DFT results

rev-vdW-DF2 run on tetragonal LaPdGeP (No. 129) finished: volume per atom = 21.2 Å^3/atom
SevenNet-l3i5 (machine-learned potential) run on rhombohedral LaAgO3 (No. 167) finished: volume per atom = 14.0 Å^3/atom
MACE-MPA-0 (machine-learned potential) run on triclinic CoPt2Ni (No. 2) finished: volume per atom = 13.7 Å^3/atom
HSE06 run on Ga2AlAsSb2 (I-4m2), -3% uniaxial strain along [110] finished: volume per atom = 21.3 Å^3/atom
optB88-vdW run on NaLiTa2S4 (P-3m1) finished: volume per atom = 16.9 Å^3/atom
PBEsol run on chalcopyrite CuBSe2 (I-42d), -3% biaxial strain in the (100) plane finished: volume per atom = 16.0 Å^3/atom
r2SCAN+D3(BJ) run on triclinic TlInCl4Br2 (No. 1) finished: volume per atom = 29.2 Å^3/atom
r2SCAN+SOC run on tetragonal Cs4TlCl5 (No. 79), uniaxial strain ε = -2.4% along [100] finished: volume per atom = 40.6 Å^3/atom